Calculated properties

When Sb-doped anatase TiO2 (I41/amd) with 6.25% of the Ti sites substituted (1.8×10²¹ cm⁻³) (neutral dopants on a regular lattice, r2SCAN cell of the dopant-free crystal, SOC off) is calculated with r2SCAN (remark: not checked against measurements), the Fermi level above the conduction band edge (undoped host with as many electrons in rigid bands) is 0.449 eV and the density of states at the Fermi level (undoped host with as many electrons in rigid bands) is 8.6e+21 per eV per cm³.
We ran HSE06 on r2SCAN geometries on MgZnO2, Pmc2₁ phase, with 12.5% of Zn replaced by Al (2.6 × 10^21 cm^-3) (periodically doped ordered alloy, neutral impurities, r2SCAN cell parameters from before doping, excluding SOC) (remark: not checked against measurements) and found that its Fermi level above the conduction band edge is 1.662 eV.
When Si-doped BAs (F-43m, 3.12% of B sites substituted, 1.1×10²¹ cm⁻³) (neutral dopants on a regular lattice, r2SCAN cell of the dopant-free crystal, SOC off) is calculated with TASK on r2SCAN geometries (remark: not checked against measurements), the Fermi level above the conduction band edge is 0.305 eV.
When MgZnO2 (Pmc21) with Sb on 6.25% of the Zn sites (1.3×10²¹ cm⁻³) (ordered alloy, periodic array of neutral dopants, at the undoped r2SCAN lattice, site symmetry m, no spin-orbit coupling) is calculated with TASK on r2SCAN geometries (remark: not checked against measurements; another form is close in energy, and other methods may prefer it; the band is ill-defined, so it's taken as rigid; the Fermi level is uncertain; dopant states pin the Fermi level, so the carrier count is an estimate), the Fermi level above the conduction band edge is 0.695 eV.
When cubic ZnS:I (F-43m) with I_S on 3.12% of S sites, 8.0×10²⁰ cm⁻³ (neutral dopants on a regular lattice, r2SCAN cell of the dopant-free crystal, SOC off) is calculated with HSE06 on r2SCAN geometries (remark: not checked against measurements; the sampled k-points may miss some valleys), the Fermi level above the conduction band edge (undoped host with as many electrons in jellium) is 1.058 eV.
We ran r2SCAN on Zn2SnO4 (P4122) with W on 6.25% of the Sn sites (7.7×10²⁰ cm⁻³) (periodic array of neutral dopants, at the undoped r2SCAN lattice, no spin-orbit coupling) (remark: not checked against measurements; the band is ill-defined, so it's taken as rigid; dopant states pin the Fermi level, so the carrier count is an estimate) and found that its Fermi level above the conduction band edge is 0.914 eV.
We ran TASK on r2SCAN geometries on Se-doped GaP (F-43m, 3.9×10²⁰ cm⁻³, 1.56% of P sites substituted) (neutral dopants on a regular lattice, r2SCAN cell of the dopant-free crystal, SOC off) (remark: not checked against measurements) and found that its Fermi level above the conduction band edge (undoped host with as many electrons in rigid bands) is 0.146 eV and its density of states at the Fermi level (undoped host with as many electrons in rigid bands) is 4.2e+21 per eV per cm³.
We ran HSE06 on r2SCAN geometries on Nb_Ti-doped cubic SrTiO3 (Pm-3m) at 12.5% Ti-site occupancy (2.1×10^21 cm^-3) (neutral dopants on a regular lattice, r2SCAN cell of the dopant-free crystal, SOC off) (remark: not checked against measurements; forms that distort the whole host were lower) and found that its Fermi level above the conduction band edge (undoped host with as many electrons in jellium) is 0.262 eV.